* isolated neutral Na–Cs diatomic system, lowest electronic state found, classical scattering by the repulsive part of the potential, Na striking Cs at rest, by laboratory energy: scalar-relativistic r2SCAN (remark: not checked against measurements) elastic stopping cross section at 117 eV 117 eV Å², elastic stopping cross section at 352 eV 201 eV Å², elastic stopping cross section at 1173 eV 335 eV Å²
* isolated neutral Ga–Au diatomic system, lowest electronic state found, classical scattering by the repulsive part of the potential, Au striking Ga at rest, by laboratory energy: scalar-relativistic r2SCAN (remark: not checked against measurements) elastic stopping cross section at 382 eV 695 eV Å², elastic stopping cross section at 1147 eV 1360 eV Å², elastic stopping cross section at 3825 eV 2540 eV Å², elastic stopping cross section at 11475 eV 4270 eV Å²